Calculated properties

| Crystal | Space group | Functional | Density [g/cm3] | Cohesive energy E_c [eV atom⁻¹] | measured |
|---|---|---|---|---|---|
| alpha-CsCl | Pm-3m | r²SCAN+rVV10 | 4.10 | 3.39 | density 3.99 g/cm³ (CsCl type, 293 K, X-ray density), cohesive energy 151.3 kcal/mol, or 3.281 eV per atom |